Computed values

r²SCAN run on TiRuPt₂Si₅ (space group P3m1) finished: volume = 16 Å³ per atom
PET-OMat-S (machine-learned potential) run on Y₂Ni₄AlSi₃ (space group P-4m2) finished: volume = 15 Å³ per atom
GGA-PBEsol run on Zr₃CN₂ (space group P6₃/mmc) finished: volume = 12 Å³ per atom
r²SCAN run on SnGaH₅ (space group Immm) finished: volume = 12 Å³ per atom